Calculated properties

compound	system	functional	remark	result
H-terminated Si(110) (one H per top Si atom) with 4.8 H per nm² replaced by I	reaction H(surface) + HI(g) → I(surface) + H2(g), 1.25 nm² slab cell	HSE06//r2SCAN+rVV10	r2SCAN+rVV10 missed its lab check on metals	mean reaction energy (from zero up to this coverage) -0.48 eV; mean reaction energy (from 2.4 per nm² up to this coverage) -0.35 eV
Ge(100)-(2×1), with one H on each dimer atom, after replacing 4.7 H per nm² by Cl	reaction H(surface) + HCl(g) → Cl(surface) + H2(g), 1.28 nm² cell	r2SCAN+rVV10	this method missed its lab check on metals	mean reaction energy (from zero up to this coverage) -0.64 eV; mean reaction energy (from 3.1 per nm² up to this coverage) -0.57 eV
Cl-covered diamond(100) at 2.0 Cl atoms/nm², starting from the clean (2×1) symmetric-dimer surface	reaction 1/2 Cl2(g) → Cl(surface), 1.01 nm² slab cell	RPBE//r2SCAN+rVV10	r2SCAN+rVV10 missed its lab check on metals; r2SCAN+rVV10's magnetism here may be an artefact	mean reaction energy (from zero up to this coverage) -1.69 eV
Ir(100) + 10.2 F/nm² (adsorbed on the bare surface)	reaction F(g) → F(surface), 1.18 nm² slab cell	rev-vdW-DF2//r2SCAN+rVV10	r2SCAN+rVV10 missed its lab check	mean reaction energy (from zero up to this coverage) -3.73 eV